Simulation summary

GaAlPSb in Pmc21, on the lattice of GaAlAsSb by DFT-PBEsol (remark: doubtful: the gap is so narrow that the bands may be crossed or inverted) → calculated band gap E_g 0.12 eV
Al3PtRu2 in Cmmm, under an applied pressure of 1.5 GPa by DFT-PBEsol → cell volume per atom 13.3 Å³/atom
Co4InMnTl2 in Pmmm by AM05 → electronic DOS in a window of about ±0.2 eV centered on the Fermi energy 0.928 states/eV per atom, near-E_F spin polarization -4.28 %, max. atomic spin moment m_s 3.193 Bohr magnetons
NaSbSe3 in C2/m by DFT-HSE06 → cell volume per atom 30.9 Å³/atom